compound; symmetry; functional; cohesive energy with SOC [eV per atom]; measured
K2HfS3; Cmcm; r2SCAN+rVV10; 4.61; -
K2PtO2; Cmc2_1; r²SCAN; 3.71; -
sodium tetrathiotantalate (Na3TaS4); Fdd2; r²SCAN; 4.16; -
OsNF3; Cmcm; r2SCAN+rVV10; 4.54; -
(NO2)TaF6; Cmmm; r2SCAN+rVV10; 4.75; -
RhPt; Pmmn; r²SCAN; 5.22; -
Na3Mg2TaO6; C2/m; r²SCAN; 5.26; -
K2PtF8; C2/m; r²SCAN; 3.22; -
C9H11Cl3N6Pt; P2_1/m; r2SCAN+rVV10; 4.54; -
ScOsO4; P21/c; r²SCAN; 6.12; -
CuHfNS; R-3m; r²SCAN; 5.68; -
MgHfN2; I4_1/amd; r²SCAN; 6.01; -
Pt(NH3)4Cl2; I4/mmm; r2SCAN+rVV10; 3.46; -
C6H18Cl2N6Pt; P2_1/c; r2SCAN+rVV10; 4.06; -
anatase hafnia; I4_1/amd; r²SCAN; 7.67; HfO2 (phase not stated): cohesive energy = 7.815 eV per atom (heats of formation)
NaOsOCl4; C2/m; r2SCAN+rVV10; 3.69; -